bare zinc-blende ZnS(110), surface Zn atom (bonded to 3 S, and to N of the adsorbate; level with the adsorbate-free surface's top heavy atom) beside intact adsorbed SiMe3(NMe2), at a coverage of 0.82/nm²; r2SCAN on r2SCAN+rVV10 geometries; ground-state partial charge on Zn from Bader analysis: 0.99 e; Bader atomic charge q(Zn) in the core-hole final state, hole charge counted: 1.48 e